Computed values

Calculations on a nearest-neighbor Ga_Mg–B_Mg pair in MgO (charge +2, Cs symmetry) with r2SCAN meta-GGA yield a ⟨d(B–O)⟩ over 3 O neighbors of the defect B of 1.407 Å and a net μ_spin of 0 Bohr magnetons.

Calculations on a freestanding (10-10) thin film (t = 1.17 nm) of Ru (P63/mmc) (10 atomic layers, both faces Ru-terminated and cut 0.78 Å above the next layer, with 8.7 Cl atoms/nm² adsorbed in an ordered layer on the top face, 300 K, current along [1-210], by projection on atomic spheres) with r2SCAN meta-GGA (remark: magnetic here, unlike the bulk, perhaps spuriously; functionals differ widely on its moments; the adsorbed atoms are so close that they probably repel and overlap) yield a ballistic conductance fraction on the Cl adatoms of 1.8 %, a layer-resolved ballistic conductance fraction (layer 1 from the top) of 13.8 %, a layer-resolved ballistic conductance fraction (layer 2 from the top) of 12.7 %, a layer-resolved ballistic conductance fraction (layer 3 from the top) of 7.9 %, a layer-resolved ballistic conductance fraction (layer 4 from the top) of 7.7 % and a layer-resolved ballistic conductance fraction (layer 5 from the top) of 9.0 %.

With LAK on r2SCAN geometries, we obtain for an O atom (bonded to 3 In and 1 Ga at 1.98 to 2.22 Å) in amorphous oxide of In and Ga in the atomic ratio 3:1 (defect-free, quenched sample 8) (remark: such values missed their lab check; a learned potential made the glass) a ¹⁷O quadrupolar coupling constant C_Q of 2.80 MHz.

With r2SCAN on r2SCAN+rVV10 geometries, we obtain for the adsorbed product of the step O-H* + TiCl4 → O-TiCl3* + HCl on hydroxylated hexagonal La2O3(0001), with 10.0 OH per nm² (coverage 0.83 per nm²) (remark: one of several forms of this termination; the surface is metastable, as it has a lower form; the product may have lower forms) a ΔVL on adsorption with respect to the adsorbate-free substrate of 1.76 eV.